{"compound": "C", "space_group": "Fd-3m", "system": "(111) surface, 6.2 Å film, hydrogen-capped", "method": "PBEsol", "CBM depth below vacuum [eV]": 0.9}
{"compound": "Cs5CuSb2", "space_group": "R-3m", "system": "(11-20) surface, 6.3 Å film", "method": "PBEsol", "CBM depth below vacuum [eV]": 1.3}
{"compound": "(100) Co₂CuSrF₈ surface", "space_group": "Cmmm", "system": "slab thickness = 10.2 Å", "method": "r2SCAN", "CBM depth below vacuum [eV]": 5.9}
{"compound": "Ge2PtSe2Te2", "space_group": "C2/m", "system": "sheet, 3 layers", "method": "LDA", "CBM depth below vacuum [eV]": 5.2}
{"compound": "Pt₂ZrS₆", "space_group": "C2/m", "system": "two-dimensional crystal, N = 2 layers", "method": "HSE06+D3", "remark": "doubtful: the cells may differ in a second way, such as a distortion that only some of them made, so their differences needn't come from the stated change", "CBM depth below vacuum [eV]": 4.6}
{"compound": "Sc2Bi2Sb2Te9", "space_group": "Cm", "system": "sheet, 2 layers", "method": "r2SCAN+D3(BJ)", "CBM depth below vacuum [eV]": 4.2}
{"compound": "(010) Al₄InP₂As₃ surface", "space_group": "Cm", "system": "slab thickness = 6.0 Å", "method": "HSE06", "CBM depth below vacuum [eV]": 4.8}
{"compound": "(001) HfCdF₆ surface", "space_group": "Fm3̄m", "system": "slab thickness = 4.2 Å", "method": "rev-vdW-DF2", "CBM depth below vacuum [eV]": 5.2}
{"compound": "(100) melilite-type CuBa₂Ge₂O₇ surface", "system": "slab thickness = 8.5 Å", "method": "HSE06", "CBM depth below vacuum [eV]": 2.6}
{"compound": "(100) PdCs₂H₄ surface", "space_group": "P4₂/mnm", "system": "slab thickness = 6.1 Å", "method": "WC", "CBM depth below vacuum [eV]": 0.5}
{"compound": "AsP", "space_group": "C2/m", "system": "two-dimensional crystal, N = 2 layers", "method": "mBEEF", "CBM depth below vacuum [eV]": 4.3}
{"compound": "Pb5STe4", "space_group": "C2/m", "system": "(010) surface, 6.7 Å film", "method": "rev-vdW-DF2", "CBM depth below vacuum [eV]": 4.3}
{"compound": "(100) SnCdRb₂Te₄ surface", "space_group": "I4̄2m", "system": "slab thickness = 8.8 Å", "method": "r2SCAN", "CBM depth below vacuum [eV]": 3.9}
{"compound": "(110) SrSbS₂I surface", "space_group": "P2₁/m", "system": "slab thickness = 16.8 Å", "method": "PBEsol", "CBM depth below vacuum [eV]": 4.0}
{"compound": "(010) AgBaF₅ surface", "space_group": "P1̄", "system": "slab thickness = 13.5 Å", "method": "HISS", "CBM depth below vacuum [eV]": 6.3}
{"compound": "(010) Zn₂Mg₂Se₃Te surface", "space_group": "Cm", "system": "slab thickness = 10.4 Å", "method": "HSE06", "CBM depth below vacuum [eV]": 3.3}
{"compound": "InSbS₃", "space_group": "C2/m", "system": "two-dimensional crystal, N = 2 layers", "method": "r2SCAN+D3(BJ)-ATM", "CBM depth below vacuum [eV]": 4.6}
{"compound": "(001) ZnTl₂F₄ surface", "space_group": "I4/mmm", "system": "slab thickness = 6.9 Å", "method": "LDA", "CBM depth below vacuum [eV]": 2.5}
{"compound": "(100) ordered AlP₀.₄As₀.₆ surface", "space_group": "C2", "system": "slab thickness = 13.3 Å", "method": "HSE06", "CBM depth below vacuum [eV]": 4.4}
{"compound": "InAl3As3Sb", "space_group": "Cm", "system": "(010) surface, 8.3 Å film", "method": "HSE06", "CBM depth below vacuum [eV]": 3.9}
{"compound": "(110) ZrGeO₄ surface", "space_group": "I4₁/amd", "system": "slab thickness = 11.9 Å", "method": "PBEsol", "CBM depth below vacuum [eV]": 4.1}
{"compound": "Rb2TeO2F4", "system": "(110) film, about 10 Å thick ({10-10} on the underlying hexagonal axes)", "method": "r2SCAN", "CBM depth below vacuum [eV]": 2.0}
{"compound": "(100) Cd₄MgS₃Te₂ surface", "space_group": "I4̄m2", "system": "slab thickness = 8.6 Å", "method": "HSE12s", "CBM depth below vacuum [eV]": 3.8}
{"compound": "InCuS₂", "system": "slab cut parallel to the (010) plane, ~8 Å thick, indexed on the ordered crystal's axes, outermost S replaced by Se", "method": "r2SCAN", "CBM depth below vacuum [eV]": 4.3}